DFT results

amorphous SiO2 with a free OH density of 1.4 nm⁻², etch step (*O)2SiF2 + HF(g) → (*O)SiF3 + *OH (HF breaking the Si-O back bond, with a neighbouring group of the surface as the proton's relay; once the site has reacted with 1 HF), reacting Si: initial d(Si-F) = 1.58, 1.58 Å, d(Si-O) = 1.59, 1.61 Å, 1.61 Å bond broken, 1.45 nm² supercell
functional: HSE06-D3(BJ)//r²SCAN+rVV10 with a ωB97M-V cluster correction
remark: r2SCAN+rVV10 missed its lab check on barriers; a higher saddle may lie on the way; one patch of a glass that a learned potential made; one site of one small amorphous model; other bonds change too; the surface is metastable, as it has a lower form
activation energy from the adsorbed state: 1.27 eV
ΔE‡ measured from the separated reactants: 0.84 eV
Ea (reverse): 1.68 eV
overall forward barrier (maximum energy rise between any two states in reaction order): 1.27 eV